First-principles data

r2SCAN+rVV10 gives Ba₂Th₂ScSb₃S₂ (I4/mmm) a total magnetic moment per atom of 0.00 μ_B/atom.
r²SCAN predicts that the (11-20) surface of Zr3Pt4 (R-3) has a workfunction of 4.09 eV.
HSE06 gives TlSbO₃ (Fd3̄m) a computed bandgap energy of 0.75 eV.
In experiments on SrCu2O2 (I41/amd), the band gap is 3.3 eV (tetragonal, direct). PBEsol predicts that SrCu₂O₂ (I4₁/amd) (compare: mixture) has a DFT energy gap at the PBEsol level of 1.73 eV.
r²SCAN gives ZrMnSi (P6̄2m) a K_0 of 129 GPa.
r²SCAN gives ThGaAl44Si14 (P4/m) a formation energy from the elements of 0.14 eV atom⁻¹.
HSE06 gives Mg₂PtO₄ (Cm) a computed direct band gap of 2.80 eV and a computed band gap in the presence of spin-orbit coupling of 2.68 eV.
r²SCAN predicts that Mo2NiB4 (Immm) has a volume per atom of 9.3 Å^3/atom.